[optB88-vdW//rev-vdW-DF2] the reaction HF* → F* + H* on Ru(0001) precovered with 9.8 F per nm², 1.02 nm² cell (remark: the same calculation in rev-vdW-DF2 missed its lab check on clean surfaces' barriers; the barrier may be too high, as the path starts above the reactants' lowest state; the layer rearranges into a higher form than its reference, and a lower one may exist; it binds differently on the clean surface): difference in gas-referenced transition-state energy between the covered and clean surfaces (covered − clean) = 0.71 eV
[r2SCAN+rVV10//rev-vdW-DF2] the reaction NH3* → NH2* + H* on Mo(110) precovered with 1.1 C6H6 per nm², 1.75 nm² cell (remark: the same calculation in rev-vdW-DF2 missed its lab check on clean surfaces' barriers; the clean surface's cell may differ in width): difference in gas-referenced transition-state energy between the covered and clean surfaces (covered − clean) = 0.12 eV